* Hf2NiS4 (space group #8): HSE06 + SOC undoped electrical conductivity over relaxation time along the best-conducting direction at 600 K 0.0022 ×10¹⁸ per Ω m s, undoped electrical conductivity over relaxation time along the best-conducting direction at 900 K 0.065 ×10¹⁸ per Ω m s, electrical conductivity divided by relaxation time (undoped, second-best conducting axis, 600 K) 0.0015 ×10¹⁸ per Ω m s, electrical conductivity divided by relaxation time (undoped, second-best conducting axis, 900 K) 0.049 ×10¹⁸ per Ω m s, lowest principal conductivity over scattering time at 600 K without doping 0.0014 ×10¹⁸ per Ω m s, lowest principal conductivity over scattering time at 900 K without doping 0.047 ×10¹⁸ per Ω m s